Simulation summary

chalcopyrite InCuSe₂ (No. 122), (110)-oriented surface
functional: r2SCAN
surface energy γ: 0.41 J/m^2

orthorhombic GaTi₂Ge₃ (No. 38)
functional: linear response in r2SCAN
EPC constant λ (r2SCAN, SOC-corrected where applicable): 0.22

cubic HgMg₃Te₄ (No. 215)
functional: r2SCAN0
formation energy per atom: -0.94 eV/atom

orthorhombic Ni₃Ta₂S₈ (No. 55)
functional: r2SCAN+rVV10
magnetization M: 0.00 μB/atom

Gd2SeI2 (R-3m)
functional: r2SCAN+rVV10
bulk modulus B0: 28 GPa

Mg2SnSiAs4 (I-4)
functional: DD-r2SCANH with spin-orbit coupling
DD-r²SCANH direct–fundamental gap difference Eg,dir − Eg: 0.00 eV

cubic SnOsSc₂ (No. 225)
functional: r2SCAN
mass density: 8.78 g/cc
cohesive energy: 5.32 eV/atom
total DOS at the Fermi energy: 0.324 per eV per atom

InAl2P3 (Cmc21)
functional: G₀W₀@r2SCAN (with r2SCAN's spin-orbit coupling added)
theoretical Eg^dir (G0W0+SOC): 2.95 eV
theoretical energy difference between the lowest direct and fundamental quasiparticle gaps (G₀W₀ including spin–orbit coupling): 0.19 eV

orthorhombic FeMgC₂ (No. 38)
functional: r2SCAN
formation energy per atom: 0.25 eV/atom

ZnAl2GeN4 (Pmn21)
functional: r2SCANh
magnetization M: 0.00 μB/atom

tetragonal PdS (No. 131), (201)-oriented surface
functional: r2SCAN
surface energy γ: 0.78 J/m^2

rhombohedral Al₄CdAs₄Se (No. 160)
functional: r2SCAN+rVV10
phonon thermal conductivity κph in the direction where it is highest, from the Boltzmann equation with r2SCAN at 300 K: 20.38 W/mK

monoclinic BiNaO₂ (No. 15)
functional: BSE on r2SCAN
linear dichroism at the O 1s absorption edge: 0.83 Mb
BSE core-exciton binding energy of the first O K-edge peak: -1.3 eV

KSi3As3 (Pbam)
functional: r2SCAN
r2SCAN electronic dielectric constant: 7.54

Sn2TeS (P21/m), gap: HSE06, wavelength: 589, thickness: 500
functional: r2SCAN+rVV10
theoretical Kane energy parameter of the lowest vertical band-to-band transition: 0.62 eV

Gd2HfO5 (Cmcm)
functional: r2SCAN
modulus of rigidity: 45 GPa
E: 122 GPa

AlVO4 (P-1)
functional: AMSET (on r2SCAN's bands)
electron mobility in the photodiode: 1.2 cm² V⁻¹ s⁻¹
hole drift mobility in the photodiode: 6.8 cm² V⁻¹ s⁻¹

Ga₃Sc₂Y₃O₁₂ garnet
functional: DD-r2SCANH with spin-orbit coupling
DD-r²SCANH direct–fundamental gap difference Eg,dir − Eg: 0.00 eV

tetragonal HfZn₂O₄ (No. 91)
functional: HSE06
formation energy per atom: -2.37 eV/atom

monoclinic Nb₂Te₂S (No. 11)
functional: PBEsol
logarithmically averaged phonon energy ħω_log including SOC: 14.8 meV
λL (clean limit, with SOC): 117 nm
clean-limit coherence length with SOC: 443 nm
λep⟨(ħω)²⟩ including spin–orbit effects: 180 meV²

Gd2TiO5 (Pnma), (210) surface
functional: r2SCAN+U
VBM depth below vacuum: 6.38 eV

monoclinic Mo₂Mg₃O₇ (No. 9)
functional: r2SCAN+U
V/N: 10.8 Å3/atom

tetragonal Ta₅Ge₂As (No. 140), start: r²SCAN
functional: G₀W₀@r2SCAN
G0W0 quasiparticle lifetime of electrons 2 eV above the Fermi level: 8.1 fs
inelastic mean free path (IMFP) of 2 eV electrons from G₀W₀: 2.0 nm
hot-hole lifetime at 2 eV (G0W0): 13.6 fs
hot-hole inelastic mean free path λh at 2 eV from one-shot GW: 3.1 nm
inelastic mean free path (IMFP) of 5 eV electrons from G₀W₀: 0.5 nm

ScIn3S6 (I41/amd), temperature: 300
functional: Boltzmann equation in r2SCAN
directionally averaged lattice thermal conductivity κL at 300 K from the r2SCAN phonon BTE: 2.24 W/mK
mean relative phonon linewidth at 300 K (BTE, r2SCAN): 2.67 %
Wigner coherence term as a fraction of the total lattice thermal conductivity at 300 K (r2SCAN, Boltzmann transport): 13.25 %